Relaxed structures from a DFT study of interstitial Na at the Zn core of the 30° Shockley partial in ZnTe (F-43m)

They can include metastable forms and reference structures, such as a clean host or a free molecule. Learned potentials proposed many of the starting structures, and made any amorphous part.

The defect in the dipole's cell (NaTe288Zn288, charge +3), relaxed in r2SCAN:
577
Lattice="23.1802 -21.2111 1.0321 21.8721 21.2111 -1.1864 0 0 17.2967" pbc="T T T"
Te 11.88 10.108 -0.551
Zn 29.381 11.049 -0.524
Te 29.378 13.674 -0.48
Te 16.923 6.585 -0.388
Zn 26.92 7.519 -0.409
Te 19.409 10.123 -0.377
Te 26.901 10.151 -0.426
Zn 14.392 10.972 -0.44
Zn 21.906 11.013 -0.372
Te 14.426 13.641 -0.423
Zn 16.939 14.526 -0.356
Zn 24.419 14.557 -0.375
Zn 24.508 3.977 -0.262
Te 24.446 6.615 -0.345
Zn 19.422 7.471 -0.347
Te 21.923 13.663 -0.346
Te 24.466 17.204 -0.297
Zn 19.527 18.093 -0.249
Te 27.226 -0.457 -0.054
Zn 22.219 0.439 -0.077
Zn 29.653 0.505 -0.063
Zn 19.893 -3.098 0.098
Te 17.417 -3.986 0.153
Zn 27.412 -3.107 0.165
Te 15.003 -7.519 0.35
Te 30.051 -7.497 0.298
Te 32.579 -3.922 0.303
Zn 12.437 -3.147 0.342
Zn 32.556 -6.621 0.394
Zn 10.001 -6.681 0.584
Te 9.98 -4.064 0.658
Zn 35.11 -3.142 0.687
Te 40.187 -4.023 0.76
Zn 5.09 -3.107 0.835
Te 42.851 -0.461 0.923
Te 5.205 -0.454 1
Te 35.356 -0.454 0.953
Zn 40.392 0.457 0.971
Zn 2.747 0.47 1.05
Te 40.564 3.098 1.178
Zn 5.513 3.984 1.302
Zn 35.69 4.109 1.335
Te 35.677 6.713 1.403
Zn 33.162 0.74 1.545
Zn 8.101 7.474 1.49
Te 10.691 2.996 1.584
Te 33.182 3.293 1.596
Zn 30.647 7.579 1.609
Te 30.646 10.196 1.621
Zn 13.176 3.925 1.728
Te 13.155 6.584 1.679
Te 28.187 6.645 1.748
Te 15.656 10.116 1.732
Zn 25.648 11.032 1.743
Zn 28.145 14.563 1.698
Zn 28.216 4.018 1.822
Te 20.693 6.604 1.824
Zn 15.661 7.456 1.765
Zn 23.18 7.494 1.814
Te 23.159 10.138 1.789
Zn 18.159 10.998 1.783
Te 18.184 13.656 1.805
Te 25.655 13.673 1.776
Zn 20.69 14.545 1.824
Te 18.271 3.072 1.874
Te 25.774 3.084 1.909
Zn 20.759 3.958 1.903
Te 20.752 17.198 1.901
Zn 23.257 18.107 1.883
Te 15.981 -0.47 2.082
Te 23.486 -0.454 2.103
Te 30.965 -0.442 2.118
Zn 11.153 0.37 2.067
Zn 18.458 0.433 2.059
Zn 25.949 0.449 2.088
Te 26.163 -18.1 2.291
Zn 21.199 -17.205 2.314
Te 21.161 -3.977 2.27
Te 28.726 -3.972 2.348
Zn 16.155 -3.107 2.308
Zn 23.645 -3.098 2.266
Te 21.255 -14.563 2.391
Te 28.755 -14.574 2.414
Zn 23.761 -13.679 2.38
Te 23.774 -11.029 2.399
Zn 26.278 -10.158 2.424
Zn 18.782 -10.139 2.431
Te 18.745 -7.5 2.405
Te 26.265 -7.5 2.386
Zn 21.235 -6.622 2.361
Zn 28.766 -6.642 2.444
Zn 31.229 -3.118 2.408
Zn 16.31 -13.642 2.476
Te 31.3 -11.066 2.514
Te 16.287 -11.017 2.511
Zn 13.749 -6.664 2.524
Te 13.702 -4.037 2.473
Zn 33.807 -10.197 2.621
Te 33.824 -7.511 2.574
Zn 11.275 -10.164 2.674
Te 11.264 -7.545 2.716
Zn 36.344 -6.682 2.755
Te 36.406 -4.004 2.828
Zn 8.786 -3.12 2.858
Zn 38.946 -3.127 2.918
Te 6.299 -4.011 2.972
Te 8.843 -0.486 3.047
Te 39.107 -0.465 3.107
Zn 36.682 0.514 3.123
Zn 44.114 0.457 3.099
Te 1.533 -0.449 3.216
Zn 6.429 0.505 3.163
Zn 39.366 4.023 3.352
Te 6.778 3.12 3.465
Te 36.857 3.13 3.46
Zn 9.351 3.957 3.644
Zn 34.424 7.582 3.584
Te 9.351 6.609 3.677
Zn 31.879 4.135 3.773
Te 31.921 6.734 3.754
Zn 11.874 7.452 3.819
Te 11.883 10.129 3.771
Zn 29.382 11.059 3.796
Te 29.385 13.685 3.842
Te 14.509 3.065 3.929
Te 16.935 6.601 3.944
Zn 26.918 7.522 3.912
Te 26.902 10.155 3.896
Zn 14.393 10.988 3.881
Te 14.424 13.657 3.887
Te 29.485 3.126 3.99
Zn 17.002 3.954 4.022
Te 24.445 6.615 3.977
Zn 19.432 7.481 3.981
Te 19.414 10.131 3.951
Zn 21.911 11.018 3.955
Te 21.926 13.667 3.981
Zn 16.939 14.529 3.966
Zn 24.423 14.562 3.95
Te 24.472 17.21 4.032
Te 22.034 3.078 4.081
Zn 24.504 3.977 4.058
Zn 19.526 18.092 4.07
Te 19.73 -0.453 4.243
Zn 22.205 0.439 4.24
Zn 29.656 0.512 4.242
Te 12.374 -0.505 4.342
Te 27.23 -0.453 4.272
Zn 14.804 0.45 4.259
Te 24.93 -3.976 4.444
Zn 19.89 -3.094 4.418
Te 22.421 -18.108 4.466
Zn 24.935 -17.21 4.463
Te 25.002 -14.562 4.539
Te 22.497 -7.5 4.527
Zn 24.992 -6.629 4.535
Te 17.414 -3.985 4.476
Zn 27.419 -3.103 4.477
Te 17.524 -14.556 4.622
Zn 20.026 -13.668 4.561
Zn 27.518 -13.694 4.581
Te 20.025 -11.027 4.587
Te 27.538 -11.035 4.592
Zn 22.523 -10.148 4.559
Te 30.056 -7.503 4.621
Zn 17.486 -6.625 4.567
Te 32.581 -3.917 4.62
Zn 12.452 -3.128 4.628
Zn 30.052 -10.183 4.67
Zn 15.035 -10.148 4.685
Te 15.004 -7.52 4.68
Zn 32.559 -6.618 4.707
Te 12.536 -11.013 4.819
Zn 10.015 -6.685 4.899
Te 10.009 -4.064 4.965
Zn 35.118 -3.14 4.966
Te 40.186 -4.021 5.069
Zn 5.098 -3.099 5.157
Te 42.848 -0.461 5.24
Te 5.261 -0.448 5.339
Te 35.362 -0.447 5.252
Zn 10.083 0.381 5.32
Zn 40.392 0.46 5.276
Zn 2.786 0.463 5.398
Te 40.565 3.1 5.497
Zn 5.529 3.979 5.637
Zn 35.694 4.113 5.641
Te 35.679 6.716 5.722
Te 10.581 2.994 5.804
Zn 33.175 0.748 5.862
Te 33.185 3.301 5.916
Zn 8.113 7.455 5.852
Zn 30.643 7.592 5.924
Te 30.645 10.206 5.943
Zn 13.138 3.847 6.034
Te 13.127 6.534 5.998
Zn 28.145 14.558 6.024
Zn 28.211 4.024 6.139
Te 28.185 6.65 6.071
Zn 15.632 7.438 6.089
Zn 23.185 7.495 6.139
Te 15.643 10.106 6.054
Te 23.162 10.138 6.114
Zn 18.148 10.991 6.109
Zn 25.65 11.03 6.068
Te 18.176 13.652 6.131
Te 25.655 13.67 6.1
Zn 20.683 14.543 6.149
Te 18.284 3.074 6.206
Te 25.77 3.086 6.231
Zn 20.768 3.962 6.232
Te 20.699 6.606 6.15
Te 20.738 17.196 6.227
Zn 23.245 18.103 6.208
Te 16.027 -0.47 6.435
Te 23.48 -0.452 6.422
Te 30.977 -0.436 6.433
Zn 18.492 0.436 6.402
Zn 25.943 0.452 6.405
Te 26.176 -18.103 6.62
Zn 21.199 -17.204 6.636
Te 21.158 -3.976 6.59
Zn 16.152 -3.114 6.634
Zn 23.639 -3.096 6.582
Te 21.255 -14.562 6.713
Zn 23.759 -13.676 6.701
Te 23.774 -11.027 6.722
Zn 26.278 -10.157 6.744
Te 18.745 -7.499 6.728
Te 26.267 -7.498 6.707
Zn 21.235 -6.622 6.683
Te 28.73 -3.969 6.667
Zn 31.229 -3.109 6.717
Te 28.763 -14.579 6.751
Zn 16.313 -13.642 6.797
Te 16.289 -11.017 6.834
Zn 18.784 -10.137 6.754
Zn 13.746 -6.643 6.846
Zn 28.768 -6.64 6.759
Te 13.69 -4.016 6.796
Te 31.303 -11.076 6.851
Zn 33.804 -10.194 6.946
Te 33.822 -7.506 6.895
Zn 11.275 -10.153 7
Te 11.262 -7.532 7.047
Zn 36.347 -6.697 7.073
Te 36.429 -4.01 7.108
Zn 8.79 -3.156 7.144
Zn 38.971 -3.127 7.234
Te 6.296 -4.018 7.297
Zn 36.734 0.547 7.35
Te 8.955 -0.569 7.428
Te 39.13 -0.465 7.428
Zn 44.096 0.459 7.416
Te 1.509 -0.452 7.529
Zn 6.513 0.438 7.544
Zn 39.376 4.028 7.672
Te 6.782 3.07 7.805
Te 36.863 3.143 7.774
Zn 34.428 7.58 7.905
Zn 9.362 3.816 7.995
Te 9.367 6.518 8.021
Zn 31.868 4.162 8.073
Te 31.917 6.754 8.072
Zn 11.867 7.433 8.138
Te 11.88 10.112 8.088
Zn 29.382 11.05 8.125
Zn 26.92 7.52 8.24
Te 26.901 10.152 8.223
Zn 14.388 10.987 8.205
Te 14.417 13.663 8.215
Te 29.379 13.675 8.169
Te 14.469 3.036 8.251
Te 29.482 3.136 8.311
Zn 16.971 3.932 8.336
Te 16.924 6.586 8.262
Te 24.447 6.616 8.304
Zn 19.423 7.471 8.302
Te 19.41 10.124 8.273
Zn 21.908 11.013 8.278
Te 21.923 13.663 8.304
Zn 16.936 14.531 8.291
Zn 24.42 14.556 8.274
Te 22.04 3.078 8.408
Zn 24.508 3.978 8.385
Te 24.466 17.204 8.354
Zn 19.516 18.094 8.399
Zn 14.689 0.399 8.537
Zn 29.643 0.524 8.523
Te 12.238 -0.58 8.589
Te 19.749 -0.455 8.58
Te 27.227 -0.452 8.595
Zn 22.219 0.44 8.571
Zn 19.895 -3.098 8.744
Te 22.415 -18.107 8.79
Zn 24.929 -17.209 8.782
Te 17.418 -3.985 8.801
Te 24.917 -3.978 8.764
Zn 27.399 -3.102 8.777
Te 17.527 -14.553 8.946
Te 24.997 -14.561 8.86
Zn 20.029 -13.667 8.885
Zn 27.508 -13.687 8.901
Te 20.025 -11.026 8.911
Te 27.536 -11.028 8.914
Zn 22.523 -10.149 8.883
Te 22.495 -7.5 8.851
Te 30.055 -7.492 8.941
Zn 17.488 -6.625 8.893
Zn 24.99 -6.633 8.856
Zn 30.048 -10.171 8.989
Zn 15.036 -10.145 9.006
Te 15.004 -7.517 8.998
Zn 32.565 -6.632 9.036
Te 32.593 -3.91 8.95
Zn 12.438 -3.147 8.991
Te 12.539 -11.015 9.141
Zn 10.002 -6.681 9.233
Zn 35.181 -3.151 9.219
Te 9.981 -4.064 9.307
Te 40.169 -4.016 9.406
Zn 5.09 -3.108 9.485
Te 35.372 -0.383 9.521
Te 5.204 -0.454 9.649
Te 42.845 -0.459 9.571
Zn 40.388 0.466 9.614
Zn 2.746 0.469 9.701
Te 40.56 3.103 9.825
Zn 33.124 0.821 10.045
Zn 5.512 3.983 9.95
Zn 35.7 4.106 9.967
Te 35.679 6.711 10.046
Zn 8.101 7.469 10.138
Te 10.692 2.997 10.232
Te 33.169 3.344 10.224
Te 13.155 6.585 10.325
Zn 30.647 7.58 10.261
Te 30.646 10.196 10.273
Zn 28.146 14.562 10.348
Zn 13.176 3.926 10.375
Te 28.188 6.646 10.398
Zn 15.659 7.462 10.411
Te 15.653 10.123 10.375
Te 23.16 10.137 10.438
Zn 18.158 11.001 10.431
Zn 25.649 11.031 10.393
Te 25.656 13.672 10.425
Te 18.271 3.071 10.523
Zn 28.213 4.021 10.473
Te 20.694 6.603 10.473
Zn 23.181 7.493 10.463
Te 18.181 13.659 10.452
Zn 20.688 14.547 10.472
Te 20.743 17.2 10.549
Zn 23.251 18.107 10.532
Te 25.773 3.084 10.558
Zn 20.759 3.958 10.552
Te 15.981 -0.47 10.73
Zn 11.153 0.37 10.715
Zn 18.458 0.432 10.707
Zn 25.95 0.452 10.74
Te 23.488 -0.454 10.752
Te 30.97 -0.445 10.758
Te 26.162 -18.101 10.94
Te 21.16 -3.977 10.918
Zn 23.643 -3.097 10.913
Zn 21.198 -17.205 10.963
Te 21.252 -14.564 11.039
Zn 23.759 -13.682 11.028
Te 23.77 -11.033 11.047
Te 26.253 -7.512 11.034
Zn 21.235 -6.622 11.009
Te 28.655 -4.002 10.995
Zn 31.117 -3.213 11.024
Zn 16.156 -3.107 10.956
Te 28.754 -14.576 11.062
Zn 16.312 -13.641 11.121
Zn 26.273 -10.17 11.072
Zn 18.783 -10.139 11.078
Te 18.745 -7.501 11.053
Zn 28.758 -6.679 11.09
Te 13.703 -4.037 11.122
Te 31.298 -11.07 11.162
Te 16.287 -11.016 11.158
Te 33.824 -7.527 11.216
Zn 13.749 -6.665 11.173
Zn 11.276 -10.165 11.323
Zn 33.808 -10.217 11.266
Te 11.265 -7.546 11.365
Zn 36.337 -6.687 11.398
Te 36.377 -3.982 11.475
Zn 8.787 -3.12 11.507
Te 6.3 -4.013 11.621
Zn 38.944 -3.115 11.57
Na 33.725 -1.794 11.607
Te 8.843 -0.486 11.695
Zn 44.106 0.456 11.749
Te 39.095 -0.457 11.751
Zn 6.429 0.504 11.811
Zn 36.676 0.526 11.786
Te 1.526 -0.449 11.865
Zn 39.361 4.022 12.001
Te 6.777 3.119 12.114
Te 36.844 3.134 12.111
Zn 34.428 7.575 12.234
Zn 9.351 3.955 12.292
Te 9.351 6.607 12.325
Zn 31.872 4.13 12.439
Te 31.923 6.729 12.406
Te 11.883 10.124 12.42
Zn 29.383 11.056 12.449
Zn 11.874 7.447 12.468
Te 26.903 10.153 12.546
Zn 14.391 10.991 12.527
Te 14.418 13.666 12.533
Te 29.386 13.682 12.492
Te 14.508 3.065 12.576
Te 29.482 3.119 12.64
Te 16.934 6.602 12.589
Te 24.446 6.615 12.627
Zn 19.431 7.481 12.628
Zn 26.919 7.52 12.565
Te 19.413 10.131 12.597
Zn 21.91 11.018 12.602
Te 21.925 13.667 12.628
Zn 16.938 14.531 12.614
Zn 24.422 14.562 12.598
Te 22.035 3.077 12.73
Zn 17.001 3.955 12.669
Zn 24.504 3.977 12.71
Te 24.471 17.21 12.678
Zn 19.517 18.093 12.719
Te 19.73 -0.454 12.892
Te 27.236 -0.455 12.921
Zn 22.206 0.438 12.89
Zn 14.804 0.451 12.907
Zn 29.663 0.509 12.919
Te 12.374 -0.506 12.99
Te 22.416 -18.109 13.116
Zn 24.931 -17.213 13.113
Te 17.414 -3.986 13.125
Te 24.918 -3.979 13.096
Zn 19.89 -3.095 13.068
Te 24.998 -14.566 13.188
Zn 20.023 -13.67 13.209
Zn 27.514 -13.703 13.23
Te 20.022 -11.029 13.236
Te 27.531 -11.044 13.242
Zn 22.52 -10.15 13.208
Te 22.494 -7.502 13.176
Zn 17.486 -6.627 13.216
Zn 24.988 -6.633 13.187
Zn 27.4 -3.1 13.156
Te 17.52 -14.557 13.27
Zn 15.035 -10.151 13.334
Zn 30.046 -10.204 13.322
Te 15.004 -7.522 13.328
Te 30.039 -7.524 13.275
Te 32.544 -3.992 13.315
Zn 12.452 -3.129 13.276
Zn 32.557 -6.716 13.367
Te 12.537 -11.019 13.468
Zn 10.016 -6.686 13.548
Te 10.009 -4.065 13.613
Te 40.171 -4.017 13.722
Zn 35.167 -3.265 13.753
Zn 5.097 -3.099 13.804
Te 35.383 -0.484 13.949
Te 42.833 -0.46 13.89
Zn 40.375 0.463 13.933
Te 5.26 -0.448 13.987
Zn 10.083 0.381 13.968
Zn 2.783 0.461 14.045
Te 40.556 3.101 14.148
Zn 5.528 3.976 14.285
Zn 35.689 4.107 14.303
Te 35.678 6.71 14.375
Te 10.581 2.993 14.452
Zn 8.111 7.449 14.502
Zn 33.19 0.733 14.561
Te 33.185 3.285 14.572
Te 13.126 6.533 14.648
Zn 30.647 7.58 14.584
Te 30.647 10.197 14.595
Zn 13.138 3.846 14.683
Te 28.188 6.644 14.721
Zn 15.632 7.437 14.735
Te 15.642 10.105 14.698
Zn 25.649 11.03 14.717
Te 25.654 13.67 14.748
Zn 28.144 14.558 14.672
Zn 28.214 4.017 14.799
Te 20.698 6.605 14.797
Zn 23.184 7.495 14.788
Te 23.161 10.137 14.761
Zn 18.148 10.99 14.755
Te 18.176 13.651 14.775
Zn 20.683 14.542 14.795
Te 18.283 3.073 14.853
Te 25.772 3.083 14.881
Zn 20.767 3.961 14.88
Te 20.739 17.196 14.87
Zn 23.246 18.103 14.854
Te 16.026 -0.47 15.083
Te 23.481 -0.454 15.07
Te 30.977 -0.442 15.098
Zn 18.491 0.436 15.051
Zn 25.946 0.449 15.061
Te 21.157 -3.978 15.241
Zn 23.639 -3.098 15.241
Te 26.175 -18.105 15.269
Zn 21.194 -17.205 15.285
Zn 23.756 -13.678 15.35
Zn 21.233 -6.623 15.333
Te 28.718 -3.975 15.326
Zn 16.151 -3.115 15.283
Te 21.251 -14.564 15.362
Te 28.76 -14.583 15.4
Zn 16.312 -13.645 15.449
Te 23.771 -11.029 15.371
Zn 26.274 -10.16 15.395
Zn 18.782 -10.139 15.403
Te 18.744 -7.5 15.377
Te 26.262 -7.502 15.358
Zn 28.763 -6.646 15.42
Te 13.69 -4.017 15.444
Zn 31.212 -3.111 15.416
Te 31.3 -11.085 15.503
Te 16.288 -11.02 15.484
Zn 13.746 -6.645 15.494
Zn 11.275 -10.157 15.648
Zn 33.805 -10.214 15.602
Te 33.825 -7.529 15.561
Te 11.262 -7.536 15.695
Zn 36.353 -6.724 15.739
Zn 8.79 -3.157 15.791
Te 6.296 -4.018 15.944
Te 36.436 -4.044 15.869
Zn 38.973 -3.129 15.9
Te 8.954 -0.569 16.075
Te 39.116 -0.467 16.084
Zn 44.093 0.458 16.063
Te 1.507 -0.452 16.176
Zn 6.513 0.437 16.191
Zn 36.71 0.531 16.177
Zn 39.37 4.024 16.33
Te 36.856 3.143 16.439
Te 6.782 3.07 16.454
Zn 9.362 3.815 16.644
Zn 34.424 7.576 16.559
Te 9.366 6.516 16.671
Te 31.921 6.73 16.727
Zn 31.879 4.13 16.754
Zn 11.866 7.43 16.79
Te 14.468 3.035 16.9
Te 29.484 3.119 16.963
Zn 16.97 3.931 16.983
Te 22.04 3.077 17.056
Te 12.238 -0.58 17.237
Te 19.748 -0.456 17.227
Zn 14.688 0.399 17.185
Te 22.413 -18.108 17.436
Zn 24.928 -17.209 17.429
Te 24.924 -3.978 17.418
Te 24.995 -14.562 17.508
Zn 20.027 -13.669 17.535
Zn 27.507 -13.687 17.55
Zn 22.522 -10.149 17.534
Te 22.495 -7.501 17.5
Zn 17.487 -6.626 17.542
Zn 24.99 -6.632 17.51
Te 17.525 -14.556 17.597
Te 20.024 -11.027 17.56
Te 27.534 -11.03 17.564
Zn 30.045 -10.171 17.64
Zn 15.035 -10.147 17.656
Te 12.537 -11.018 17.789
